Computed values

Crystal  Symmetry  System  experiment  Theory  Result
cuprite (Cu2O)  -  under 6 GPa  Cu2O (Pn-3m) at ambient pressure: band gap 2.2 eV (direct)  r2SCANh  calculated band gap 1.8 eV
K1 Na1 Nb1 O6 Ta1  #146  -  -  DFT-LDA  volume 12 Å³ per atom